{"compound": "clean Ir(111) surface", "system": "surface Ir atom (bonded to H and 9 Ir; level with the adsorbate-free surface's top heavy atom; one of 2 alike) beside reacted SiH2(NHtBu)2 (split into C8H20N2Si (on Ir) and 2 × H (on Ir)), adsorbate coverage of 0.63 per nm²", "method": "PBEsol ΔSCF on r2SCAN+rVV10 geometries", "remark": "its lab check passed, but had no case like this; other products may be lower", "core-level Ir 4f7/2 binding energy (from the Fermi level, calibrated to one measured line) [eV]": 60.36, "core-level Ir 4f7/2 binding-energy shift (relative to the substrate's own line) [eV]": -0.45}